We ran r2SCAN meta-GGA on PtSn (Pnma, no. 62) and found that its interband ε2 (3 eV) is 13 and its interband ε2 (5 eV) is 9.3.
When Cu6VWSe8 (F-43m, no. 216) is calculated with r2SCAN meta-GGA, the energy of formation is -0.44 eV per atom.
We ran r2SCAN meta-GGA on NbNi4Zn3 (R-3m, no. 166) and found that its energy of formation is -0.21 eV per atom.
When ScV2Fe9 (R-3m, no. 166) is calculated with r2SCAN meta-GGA, the energy of formation is -0.02 eV per atom.